Calculated properties

Compound & Symmetry & Case & Theory & Result \\
\hline
Cu$_4$Ag$_3$Rh & No. 25 & - & PET-OMat-S (machine-learned potential) & lowest optical phonon frequency at Γ (imaginary shown as negative) 86.48 cm⁻¹ \\
In$_3$MgBa & No. 119 & uniaxial strain ∥ [100]: -1.5% & BEEF-vdW & density of electronic states g(E) within roughly 0.2 eV on either side of the Fermi level 0.328 states/eV per atom; strain energy 1.129 meV atom⁻¹; uniaxial stress σ (positive in tension) -0.733 GPa \\